## triclinic Ca₂Ge₂O₆(O₂) (P1̄)
DFT-r2SCAN results
E_form: -2.0 eV per atom

## monoclinic magnesium beryllium oxide Mg₂BeO₃ (C2/c)
DFT-r2SCAN results
E_form: -2.8 eV per atom

## monoclinic LaRuSiO₅ (P2₁)
DFT-r2SCAN results
E_form: -2.6 eV per atom

## rhombohedral silver niobate (AgNbO₃) (R3̄)
DFT-r2SCAN results
E_form: -2.1 eV per atom